Simulation summary

We ran DFT (r2SCAN) on the (0001) surface of SrBiTaO6 (space group P-31c) (outermost layer a half-occupied layer of Sr, subsurface 3 O) and found that its surface energy is 0.73 J/m2.

When the (001) surface of Sr2Sn (space group Pnma) (outermost layer Sr, subsurface Sn) is calculated with DFT (r2SCAN), the surface energy is 0.57 J/m2.

We ran r2SCAN+rVV10 on the (100) surface of HfTeSe (space group C2/m) (ending in Te over Se) and found that its surface energy is 0.16 J/m2.

We ran DFT (r2SCAN) on the (101) surface of BaAu (space group Pnma) (ending in Ba over BaAu) and found that its surface energy is 0.50 J/m2.

We ran r2SCAN+rVV10 on the (100) surface of PrSbTe (space group P4/nmm) (outermost layer a half-occupied layer of PrSbTe, subsurface PrSbTe) and found that its surface energy is 1.00 J/m2.

When the (001) surface of La2Y3Pd2 (space group C2/m) (outermost layer a half-occupied layer of Y, subsurface La) is calculated with DFT (r2SCAN), the surface energy is 0.97 J/m2.

We ran r2SCAN+rVV10 on the (100) surface of Ba2PdAs2 (space group C2/m) (outermost layer Ba, subsurface As) and found that its surface energy is 0.95 J/m2.

We ran DFT (r2SCAN) on the (110) surface of half-Heusler ScPtSb (space group F-43m) (ending in ScPtSb over ScPtSb) and found that its surface energy is 1.35 J/m2.

We ran DFT (r2SCAN) on the (100) surface of NiIr (space group C2/m) (outermost layer NiIr, subsurface NiIr) and found that its surface energy is 2.47 J/m2.

When the (100) surface of pyrite CuS2 (outermost layer S, subsurface Cu) is calculated with DFT (r2SCAN), the surface energy is 0.28 J/m2.

We ran DFT (r2SCAN) on the (10-11) surface of Hf2VFe3 (space group R-3m) (outermost layer a half-occupied layer of Fe, subsurface Hf) and found that its surface energy is 2.79 J/m2.

We ran r2SCAN+rVV10 on the (010) surface of ScPSe2S2 (space group P-1) (outermost layer Se, subsurface S) and found that its surface energy is 0.17 J/m2.